DFT results

* pristine Ru(0001), reaction Ru(acac)2(CO)2 → Ru(acac)2(CO)* + CO* (Ru(acac)2(CO)2 = bis(acetylacetonato)dicarbonylruthenium) at a full inhibitor layer of aniline (bound by aniline → C6H6N* + ½ H2; 1.9 per nm²), less one molecule per cell,, 1.57 nm² periodic slab model: r2SCAN+rVV10 TS Ru···C distance, shorter reacting contact 1.90 Å, transition-state Ru-C distance of the reacting pairs, longer of the two 2.47 Å
* monoclinic hafnium dioxide, H–O defect pair (H_i–O_i), charge state 0, total spin 1/2, approximate point group C1: HSE06 (remark: this charge is never the stable one) integrated spin density summed over all H sites 0.00 electrons, integrated spin density summed over all Hf sites -0.02 electrons, integrated spin density summed over all O sites 1.02 electrons
* pristine Cu(111), reaction Ru(EtCp)2 → C14H17Ru* + H* (by C-H scission; Ru(EtCp)2 = bis(ethylcyclopentadienyl)ruthenium) at a full inhibitor layer of acetylacetone (enol) (bound by Hacac → C5H7O2* + ½ H2; 2.7 per nm²), supercell area 1.48 nm², p_gas = 10 Pa: transition-state theory on rev-vdW-DF2//r2SCAN+rVV10 (remark: not checked against measurements; an unconfirmed saddle; the inhibitors move aside, over an unknown barrier; with estimated vibrations) Arrhenius activation energy at 250 °C, relative to the adsorbed state 1.76 eV, base-10 logarithm of the unimolecular rate constant from the adsorbed state in s⁻¹ at 250 °C -3.1, common logarithm of the rate coefficient for the reverse process (per second) at 250 °C 8.3, decadic logarithm of the reaction probability per incident molecule at 250 °C -16.5
* electron-impact ion-pair formation from gas-phase Ru(CO)3(OH2) producing Ru(CO)3⁻ and H2O⁺: B2GP-PLYP-D3(BJ)//ωB97X-D3(BJ) (remark: not checked against measurements) thermochemical threshold Eth(0 K) 11.52 eV
* ZnSe (zinc(II) selenide), Zn-site Ta: G0W0 from r2SCAN + r2SCAN relaxation energies (remark: spin-orbit coupling matters here, and is left out; less sure for a partly filled d or f shell; an unsure finite-size correction; the host's gap may be too narrow; not converged with the cell's size; not checked against measurements) (3+/2+) level relative to the valence band maximum 0.75 eV
* reaction AlCl(NH2)2(g) → Al(NH2)2(g) + Cl(g): PBE0-D3(BJ)//ωB97X-D3(BJ) (remark: not checked against measurements) BDE at 0 K 5.11 eV
* amorphous multicomponent oxide with In, Ga and Zn cations in a mole ratio of 3:2:1, O atom (neighbours Ga at 1.92 Å (which has 4 O), In at 2.16 Å (5 O), In at 2.17 Å (6 O), In at 2.31 Å (5 O); 1.73 Å from the defect) at an O vacancy holding one H (charge -1; as H on metal; the missing O was bonded to 2 In and 2 Ga; nearest metals In at 2.0 Å, In at 2.3 Å, Ga at 2.3 Å, Ga at 2.3 Å and In at 2.9 Å): r2SCAN ΔSCF (remark: not checked against measurements; a learned potential made the glass; it may ionize in a larger cell; metals trap two of the electrons, and in HSE06 such forms are almost never as stable as charge +1; without the cell's charged background, about 0.2 eV higher per unit of positive charge) ΔBE(O 1s) relative to the O mean in the defect-free film -0.19 eV
* ZrF4 (space group P21/c): rev-vdW-DF2 closest F–F separation 2.348 Å, shortest F-Zr interatomic distance 2.039 Å